Calculations on the (100) tetragonal In2ScY2 surface [P4/mbm] (15.6 Å slab) with PET-MAD-S 1.6 (machine-learned potential) yield an E_surf of 1.42 J m-2.
With r2SCAN+rVV10, we obtain for the (001) monoclinic GaKSe2 surface [C2/c] (16.1 Å slab) an E_surf of 0.44 J m-2.
With LDA, we obtain for the (10-10) MAX-phase CGaTi2 surface (10.5 Å slab) (remark: doubtful: it includes the strain energy of another functional's geometry) an E_surf of 2.98 J m-2.
With rev-vdW-DF2, we obtain for the (010) monoclinic CaMg5Sn6 surface [C2/m] (21.5 Å slab) (remark: doubtful: it includes the strain energy of another functional's geometry) an E_surf of 0.57 J m-2.
With PBEsol, we obtain for the (001) cubic AsCoTe surface [P2_13] (8.9 Å slab) an E_surf of 0.98 J m-2.
Calculations on the (10-10) trigonal IrRu2 surface [P-3m1] (9.4 Å slab) with r²SCAN yield an E_surf of 3.07 J m-2.
With MS0, we obtain for the (11-20) rhombohedral Pb2STe surface [R3m] (10.6 Å slab) (remark: doubtful: it includes the strain energy of another functional's geometry) an E_surf of 0.27 J m-2.
With PET-OMAD-S (machine-learned potential), we obtain for the (100) surface of Sr2BeP2 [Cmc21] (5.9 Å film) an E_surf of 0.87 J m-2.
Calculations on the (100) tetragonal Mg2Rh2Zn surface [P4/mbm] (12.9 Å slab) with r2SCAN+D3(BJ)-ATM yield an E_surf of 1.93 J m-2.
With BEEF-vdW, we obtain for the (010) monoclinic Mo5Nb surface [C2/m] (6.7 Å slab) (remark: doubtful: it includes the strain energy of another functional's geometry) an E_surf of 2.95 J m-2.
Calculations on the (101) surface of YGeS [P4/nmm] (10.3 Å film) with PET-OMat-S (machine-learned potential) yield an E_surf of 0.84 J m-2.
Calculations on the (110) orthorhombic HfSbTi2 surface [Cmcm] (7.6 Å slab) with PBEsol yield an E_surf of 2.15 J m-2.
With r²SCAN, we obtain for the (110) tetragonal CoRh surface [P4/mmm] (9.2 Å slab) an E_surf of 2.25 J m-2.
With r²SCAN, we obtain for the (11-20) surface of Cd5SSeTe3 [R3m] (4.4 Å film) an E_surf of 0.23 J m-2.
Calculations on the (100) tetragonal LaNiRhSbSn surface [P4/nmm] (4.4 Å slab) with r2SCAN+rVV10 (remark: doubtful: it includes the strain energy of another functional's geometry) yield an E_surf of 1.20 J m-2.
Calculations on the (010) orthorhombic InPd2RhSn2Y3 surface [Amm2] (13.3 Å slab) with r²SCAN yield an E_surf of 1.33 J m-2.